Within PBEsol, Zr₁₀AlPb₆Sn (space group P3̄1m) is found to have an electronic density of states near the Fermi level (within about 0.4 eV) of 0.608 states/eV per atom.
Within PBEsol, Fe₃TlTe₃ (space group P6₃/m) (uniaxial strain ε = -1% along [0001]) is found to have an electronic density of states near the Fermi level (within about 0.4 eV) of 0.686 states/eV per atom, a spin polarisation of the electronic states near the Fermi level of 31.25 %, a largest on-site spin moment of 2.054 μB, an E_strain of 0.649 meV/atom and a σ_uniaxial (tensile > 0) of -0.809 GPa.
orthorhombic LaTiO3 (space group Pnma) was studied in PBEsol, where its electronic density of states near the Fermi level (within about 0.4 eV) equals 0.407 states/eV per atom.
PdNi₃GeSi (space group Pmma) (at 3 gigapascals) was studied in r²SCAN, where its electronic density of states near the Fermi level (within about 0.4 eV) equals 0.523 states/eV per atom.